| crystal | space group | system | functional | remark | result |
|---|---|---|---|---|---|
| In₂Ga₃Al₂P₇ | R3m | - | PET-MAD-S 1.6 (machine-learned potential) | - | V/N 21.8 Å³ per atom |
| CoPt₈ | I4/mmm | at 5 GPa | PBEsol | doubtful: two programs disagree under PBEsol | DOS within ~0.2 eV of E_F 1.343 states/eV per atom |
| Sc₂BiAs | R3̄m | - | PBEsol | - | V/N 22.8 Å³ per atom |
| NaBO₂ | Cmc2₁ | +3% uniaxial strain along [010], other dimensions held | r2SCAN | - | strain energy per atom 4.213 meV atom⁻¹; applied uniaxial stress (σ > 0 for tension) 3.422 GPa |